Simulation summary

| Formula | Symmetry | Functional | Bulk modulus B_0 [GPa] |
|---|---|---|---|
| Ga2NAs | R3m | DFT (r2SCAN) | 101 |
| hexagonal CuLuGe | P6₃mc | PET-OMAD-S (machine-learned potential) | 98 |
| orthorhombic Al₄Cu₂Rh | Cmmm | DFT-PBEsol | 140 |
| hexagonal In₅C₃N | P6₃mc | PET-MAD-S 1.6 (machine-learned potential) | 105 |
| tetragonal ScLaP | I4/mmm | DFT (r2SCAN) | 75 |
| monoclinic SnCa₂SeS₂ | C2 | DFT-PBEsol | 58 |
| monoclinic Au₂Cs₄HCl | P2/m | DFT-PBEsol | 11 |
| cubic Fe₇Mn | Fm3̄m | MEAM (force field) | 168 |
| cubic InCu₄Ca | F4̄3m | DFT (r2SCAN) | 96 |
| Zn4Mg2Se4TeS | Cm | DFT-PBEsol | 56 |
| Na2LiVS2Se2 | P2 | DFT-PBEsol | 9 |
| W3Mo5 | C2 | EAM (force field) | 299 |
| trigonal ordered Hg₀.₂₅Zn₀.₇₅Se₀.₇₅Te₀.₂₅ | P3m1 | DFT-PBEsol | 55 |
| AuCuCl6 | R-3 | DFT-PBEsol | 26 |
| rhombohedral SnNiLa₂ | R3m | PET-OMat-S (machine-learned potential) | 24 |
| cubic GaMg₃ | Pm3̄m | DFT-PBEsol | 45 |